DFT-r2SCAN run on Zn2Sr6N (No. 14), (001) surface, outermost layer a half-occupied layer of Sr, subsurface 2 Zn and, on the other side, outermost layer a half-occupied layer of Sr, subsurface 2 Sr finished: average surface energy = 0.57 J/m^2, directionally averaged mean tensile surface stress f = 0.3 N/m
DFT-r2SCAN run on wurtzite AlN (P63mc), Hf on Al's site next to Ti on Al's site finished: (+/2+) charge transition level above the VBM = 2.48 eV, (0/+) charge transition level above the VBM = 3.54 eV, (-/0) charge transition level above the VBM = 4.39 eV
DFT-HSE06 run on Sn3Ba4O10 (No. 139), potassium atom occupying a barium lattice site (K_Ba), at (0, 0, 0.3) on a 4e lattice site (remark: further charges may be stable) finished: (0/+) charge transition level above the VBM = 0.35 eV, (0/+) charge transition level below the CBM = 2.77 eV, (-/0) charge transition level above the VBM = 0.45 eV, (-/0) charge transition level below the CBM = 2.68 eV
DD-RSH-CAM run on InBa3Se4Br (No. 140), bromine vacancy defect (Vac_Br) finished: (-/+) charge transition level above the VBM = 2.46 eV, (-/+) charge transition level below the CBM = 1.27 eV